DFT results

Zr4Ga2S (C2/m) by r2SCAN meta-GGA → calculated density 6.52 g/cc, E_compound − E_competing phases 30 meV/atom, atomisation energy per atom 5.44 eV per atom, DOS(E_F) 0.69 per eV per atom
G-phase Cr6Ni16Si7 by r2SCAN meta-GGA → calculated density 7.16 g/cc, E_compound − E_competing phases -31 meV/atom, atomisation energy per atom 4.84 eV per atom, DOS(E_F) 0.57 per eV per atom
Ba8Rh7SbF40 (P-1) by r2SCAN meta-GGA → calculated density 5.52 g/cc, E_compound − E_competing phases 88 meV/atom, atomisation energy per atom 4.51 eV per atom
irarsite (IrAsS) (P2_13) by r2SCAN meta-GGA → calculated density 10.13 g/cc, E_compound − E_competing phases 6 meV/atom, atomisation energy per atom 5.00 eV per atom [observed: IrAsS (pyrite type, Pa-3): density = 10.23 g/cm³ (298 K, X-ray density)]
Hf-Au compound HfAu3 (Pmmn) by r2SCAN+rVV10 → calculated density 18.04 g/cc, E_compound − E_competing phases -13 meV/atom, atomisation energy per atom 5.05 eV per atom, DOS(E_F) 0.38 per eV per atom
Sm2Ta3O8S2 (Pbam) by r2SCAN meta-GGA → calculated density 8.02 g/cc, E_compound − E_competing phases 8 meV/atom
MgZn2(AsO4)2 (P2_1/c) by r2SCAN meta-GGA → calculated density 4.20 g/cc, E_compound − E_competing phases -7 meV/atom, atomisation energy per atom 4.32 eV per atom
rhodium tin sulfide (RhSnS) (P2_1/c) by r2SCAN+rVV10 → calculated density 7.58 g/cc, E_compound − E_competing phases -14 meV/atom, atomisation energy per atom 4.76 eV per atom
scandium zirconium niobium carbide (ScZr2NbC4) (Cmmm) by r2SCAN meta-GGA → calculated density 6.14 g/cc, E_compound − E_competing phases 15 meV/atom, atomisation energy per atom 7.40 eV per atom, DOS(E_F) 0.13 per eV per atom
double perovskite LiLa2RuO6 by r2SCAN meta-GGA → calculated density 6.51 g/cc, E_compound − E_competing phases -51 meV/atom, atomisation energy per atom 5.99 eV per atom
La2SbN (P21/m) by r2SCAN meta-GGA → calculated density 6.32 g/cc, E_compound − E_competing phases -41 meV/atom, atomisation energy per atom 5.39 eV per atom
Mg-Cu-In compound MgCu4In (F-43m) by r2SCAN meta-GGA → calculated density 7.66 g/cc, E_compound − E_competing phases -22 meV/atom, atomisation energy per atom 3.40 eV per atom, DOS(E_F) 0.43 per eV per atom
PtIn15Se16S8 (Cm) by r2SCAN+rVV10 → calculated density 4.41 g/cc, E_compound − E_competing phases 135 meV/atom, atomisation energy per atom 3.40 eV per atom
CdI2-type HfS2 by r2SCAN+rVV10 → calculated density 6.00 g/cc, E_compound − E_competing phases -87 meV/atom, atomisation energy per atom 6.09 eV per atom [observed: density = 6.03 g/cm³]
silver bismuth rhodium selenide (Ag18Bi5RhSe18) (P1) by r2SCAN+rVV10 → calculated density 7.74 g/cc, E_compound − E_competing phases 87 meV/atom, atomisation energy per atom 3.12 eV per atom
calcium tin selenide (CaSnSe2) (I4_1/amd) by r2SCAN meta-GGA → calculated density 4.88 g/cc, atomisation energy per atom 3.95 eV per atom